## amorphous InGaZnO4 quenched at 3 K/ps, Ga atom (bonded to 4 O; 2.75 Å from the defect) at an O vacancy holding two H (charge 0; as two H on metals; the missing O was bonded to 2 In and 2 Zn; nearest metals In at 2.0 Å, Zn at 2.0 Å, Zn at 2.2 Å, In at 2.7 Å and Ga at 3.3 Å)
HSE06 on r2SCAN geometries results
remark: such values missed their lab check; a learned potential made the glass
quadrupole coupling C_Q of ⁷¹Ga: -22.2 MHz

## wurtzite AlN (P63mc, #186), complex formed by the Al vacancy and a Ga substitutional on Al (V_Al–Ga_Al), net spin 2 μB at charge +1 and 3 μB at charge 0
DD-r2SCAN + one-dimensional multiphonon theory with HSE06 coupling results
remark: may be a broken-symmetry spin state; the carrier changes its orbital on the way; such values missed their lab check badly, and real capture can be far faster
direct multiphonon capture cross-section at 300 K (hole capture at charge 0): 1.3e-17 cm²

## unsupported (111) nanosheet comprising 6 cationic layers of orthorhombic Pca21-HfO2, polar axis c, with 1 × (OH⁻ added on the positive face and H⁺ added on the negative face), doped with 1 La for Hf and 1 interstitial H per 45 Å² cell, dopants in the outermost cation layer at the polarization's positive face
r2SCAN+rVV10 results
remark: this method missed its lab check; includes a lasting rearrangement of the host
segregation energy from the film's middle (negative if favorable): -2.850 eV per La

## reaction Ni(CH3CH(CH2)CH3)Cl* → NiCl* + CH3CH(CH2)CH3* on Al-terminated NiAl(100)
r2SCAN+rVV10//rev-vdW-DF2 results
remark: this method puts whole depositions too far uphill
reaction energy (each species adsorbed separately): -0.11 eV

## a Ga dangling bond (backed by three N) with added H near the interface of SiO2 on the polar faces of GaN, 0.6 Å into the GaN from interface 1, the Ga face, (0001), of GaN against SiO2
HISS results
remark: one site in one model; a lower structure may be missing; a form with H as a separate proton is probably lower; not checked against measurements
binding energy (positive if bound) relative to a free H atom (charge 0 before and after): 3.42 eV
binding energy (positive if bound) relative to a free H atom (Fermi level at the VBM of GaN): 0.01 eV

## solution-phase reaction Si(OH)3(N(SiH3)2) + CH3COOH = Si(OH)3(OC(O)(CH3)) + SiH3(NHSiH3) (as written, in water), undissociated molecules at 1 mol/L in pure water, no explicit solvent
r2SCAN-D4/SMD//B3LYP-D4 results
remark: checked against only a few measurements
Gibbs energy of reaction at 25 °C: -18.4 kJ/mol

## rs-SrO (16-f.u. supercell, 8 Sr replaced with Ba), one quasi-random cell, stress-free
GGA-PBEsol results
remark: not checked against measurements
energy relative to 0.5 rock-salt SrO + 0.5 rock-salt BaO: 52.8 meV per formula unit

## tellurantimony (Sb2Te3), Co substitutional on Sb (Co_Sb)
r2SCAN+rVV10 with HSE06 band edges results
remark: an unsure finite-size correction; a charge may not be stable; such peaks were too low in GaN; this method missed its lab check on levels
emission peak if radiative (electron capture at charge -1): 0.17 eV

## α-AlF3, Se substitutional on F (Se_F)
HSE results
remark: the carriers may be the host's own; a charge may not be stable; the host's gap may be too narrow; not checked against measurements
transition level above valence band (+4/+3): 1.16 eV
transition level below conduction band (+4/+3): 9.39 eV

## aqueous species TiO(H3SiO4)2(OH)2²⁻, square pyramidal, singlet, ligand bound by 2 O, protonated at O ×6; ligand, in any protonation state: silicate
B3LYP-D4/C-PCM with 12 explicit outer waters results
mean bond length from Ti to the ligand's O: 2.017 Å
mean bond length from Ti to oxo: 1.668 Å
mean bond length from Ti to hydroxide: 1.994 Å
number of hydrogen bonds donated to the outer waters: 3
number of hydrogen bonds accepted from the outer waters: 8

## bare W(110), surface W atom (bonded to 10 W, and to 2 C of the adsorbate; level with the adsorbate-free surface's top heavy atom) beside intact adsorbed (2,4-dimethylpentadienyl)(ethylcyclopentadienyl)ruthenium, coverage 0.88 per nm²
RPBE ΔSCF on r2SCAN+rVV10 geometries results
remark: its lab check passed, but had no case like this; partly dissociated, with a bond stretched by over 18%
core-level W 4f7/2 binding energy (from the Fermi level, calibrated to one measured line): 31.08 eV
core-level W 4f7/2 binding-energy shift (relative to the substrate's own line): -0.32 eV

## α-cristobalite SiO2(101) with 2.4 OSiMe3 and 2.4 OH per nm², C atom (in a molecule with no bond to the surface; bonded to H and 2 C; one of 5 alike) of intact adsorbed SiPh(OMe)3, coverage 0.61 per nm²
PBEsol ΔSCF on r2SCAN+rVV10 geometries results
remark: not checked against measurements; one of several forms of this termination
core-level C 1s binding-energy shift (relative to C bonded to H and 2 C in gaseous SiPh(OMe)3, a mean over 5 such atoms): -0.19 eV

## HfO2:Er (Pca2₁, 6.25% cation-site substitution, 1.56% of O sites vacant for charge balance), (001) film at -2% biaxial strain, one quasi-random Hf30Er2O63 cell, uniform polarization reversal with the polar and spacer layers swapping roles
r2SCAN+rVV10 results
mean travel of the anions relative to the cations: 0.567 Å
effective charge of an anion over its travel: -2.02 e

## the gas-phase ion-pair formation e⁻ + Si(iBu)F3 → SiF3⁻ + iBu⁺ (rearranged) + e⁻
CCSD(T)//ωB97X-D3(BJ) results
remark: not checked against measurements
thermochemical threshold energy at 0 K: 8.45 eV

## HfZrO4 (Pc), Si on Hf's site next to Sr on Hf's site, polar orthorhombic phase, Hf and Zr in alternate (001) planes, charge -1, spin 1/2, about C1 symmetry, nucleus: O with 2 Hf at 2.07 to 2.12 Å and 1 Zr at 2.15 Å, 2.56 Å from the atom with the most spin
HSE results
remark: this charge is never the stable one
net p spin on the atom (in its PAW sphere): 0.037 electrons

## 4H-SiC, complex formed by a Ti substitutional on Si and an O substitutional on C (Ti_Si–O_C), 4H polytype, charge 0, on the C site with 4 Si at 1.88 to 1.90 Å and the Si site with 4 C at 1.88 to 1.89 Å, atom: C with 3 Si at 1.86 to 1.88 Å and 1 Ti at 2.00 Å, 2.0 Å from the defect
HSE06 ΔSCF on r2SCAN geometries results
remark: such values missed their lab check; the ground state's spin is unsure
core-level C 1s binding-energy shift (relative to the same site in the perfect crystal): -0.48 eV
core-level C 1s binding-energy shift (relative to the mean over C's sites in the perfect crystal): -0.51 eV

## a-In–Ga–Zn–O with cation ratio In:Ga:Zn = 1:1:2, Zn atom (bonded to 4 O at 1.82 to 2.08 Å), defect-free, quenched sample 8
r²SCAN results
remark: such values missed their lab check; a learned potential made the glass
quadrupole coupling C_Q of ⁶⁷Zn: -24.7 MHz
field-gradient asymmetry η: 0.56

## CaF2 (Fm-3m, #225), complex formed by an O substitutional on F and an O substitutional on F (O_F–O_F), charge 0, D2h symmetry, local vibrational mode: the highest of 3, mainly a stretch of O-O
RPBE at r2SCAN's lattice results
harmonic wavenumber: 782 cm-1

## amorphous ZrF4 (a-ZrF4), reaction ZrBr2* + F* + SiBr4(g) → ZrBr3* + SiFBr3(g) at a top Zr atom (originally bonded to 6 F), 1.39 nm² cell
rev-vdW-DF2//r2SCAN+rVV10 results
remark: not checked against measurements; a state may be metastable; one site of one small amorphous model
reaction energy of the ligand's uptake: 0.33 eV

## O vacancy near the interface of amorphous Al2O3 on single-layer MoS2, 1.5 Å into the amorphous Al2O3 from interface 1
r2SCAN+rVV10 results
remark: one site in one model; shallow levels aren't counted; includes a wider rearrangement of the stack; a lower structure may be missing
stable charge across the gap of monolayer MoS2: 2 e

## ferroelectric orthorhombic HfO2, complex formed by a Si substitutional on Hf and an Al substitutional on Hf (Si_Hf–Al_Hf), charge 0, spin 1/2, about C1 symmetry, nucleus: Si with 4 O at 1.64 to 1.67 Å, part of the defect, 2.82 Å from the atom with the most spin
PBEsol on HSE06 geometries results
remark: a lower, rearranged state exists; the electron may be partly the host's own; the isotropic part lacks core polarization
isotropic ²⁹Si hyperfine coupling a: 3.96 MHz
axial ²⁹Si hyperfine coupling b (A∥ = a + 2b): -0.36 MHz

## MeOH adsorbed on zinc-blende ZnS(110), with one H2S for each top Zn, a third of them split into SH and H, coverage 0.82 per nm², intact
r2SCAN+rVV10 results
remark: the surface is metastable, as it has a lower form
net Bader charge on the adsorbate: -0.01 e
vacuum level shift on adsorption: -0.38 eV

## zinc-blende InAs, H substitutional on As (H_As), neutral, H relaxed off the site, like an interstitial beside a vacancy, 1e20 defects/cm³
PBEsol (partly with r2SCAN force constants) + T-matrix and Boltzmann transport results
remark: the same calculation in r2SCAN missed its lab check; from a small supercell, whose images affect the defect strongly; the host's gap nearly or wholly closes in this functional; rough, as a distortion around the defect is nearly unstable
lattice thermal conductivity at 300 K (with only the defect's mass change): 18.0 W/(m K)
lattice thermal conductivity at 300 K (with only the defect's force-constant change): 7.94 W/(m K)

## Sn-doped AlN (P63mc, 1.39% of Al sites substituted, 6.7×10²⁰ cm⁻³), periodic array of neutral dopants, at the undoped r2SCAN lattice, site symmetry 3m
r²SCAN results
remark: not checked against measurements
mean nearest-neighbor distance of Sn: 2.153 Å
shortest nearest-neighbor distance of Sn: 2.127 Å
longest nearest-neighbor distance of Sn: 2.232 Å
displacement of Sn from the lattice site: 0.05 Å
magnetic moment per dopant: 1 μB
mean nearest-neighbor distance of the replaced atom in the undoped host: 1.891 Å